Computed values

formula; space group; system; functional; remark; result
Cu4 Rb1 Se3; P4/mmm, #123; -; r²SCAN; -; ΔHf -0.5 eV/atom
Ca3 Pd4 Si4(013) slab; Immm, #71; -; r²SCAN; -; work function φ 3.4 eV
La3 Ni4 Si4(017) slab; Immm, #71; without spin polarization; GGA-PBEsol; -; γ_surf 1.3 J/m2
Al4 Ga2 O9; C2/m, #12; -; HSE; -; net magnetization 0.0 μB/atom
scandium pyrosilicate (Sc2Si2O7); P2_1/m, #11; -; HSE; -; theoretical min. direct gap 6.63 eV
SiB3; Imma; interstitial Fe; the study of a defect (r²SCAN, against HSE06's band edges); -; "defect formation energy (DFE) with EF at the center of the band gap, under defect-favoring growth conditions 1.49 eV; ΔEf of the interstitial (EF at mid-gap, μ of the pure element) 0.96 eV"
F6 Hf1 Zn1; Fm-3m, #225; -; DD-r²SCANH with spin-orbit coupling; -; DD-r²SCANH Eg(min. direct) − Eg(fundamental) 0.58 eV
C1 Nb3(100) slab; Pmmn, #59; -; r²SCAN; -; work function φ 4.4 eV
Nb3 W5(12-32) slab; R-3m, #166; -; r²SCAN; -; γ_surf 3.4 J/m2
B1 F5 Zn1; C2/c, #15; -; r²SCAN; -; ΔHf -2.9 eV/atom
In1 O40 Sc15 Sr16; Cm, #8; -; r²SCAN; -; "ρ_calc 4.50 g cm⁻³; signed distance to the hull of all other phases (positive above) 76 meV/atom; cohesive energy (E_coh) 6.19 eV/atom"
Ga2 Mg1 Zr2(310) slab; P4/mbm, #127; -; r²SCAN; -; γ_surf 1.7 J/m2
B1 Cu3 S4; I-42m, #121; -; r²SCAN; -; theoretical band gap 0.0 eV
HgCd7Zn8Te12Se4; P1; -; HSEsol; -; theoretical band gap 1.6 eV
hexagonal YGaO3(10-10) slab; P6_3cm, #185; -; r²SCAN+rVV10; -; γ_surf 1.3 J/m2
LiNiVO4; P4122; -; r²SCAN+U; the magnetic order is undecided; net magnetization 0.3 μB/atom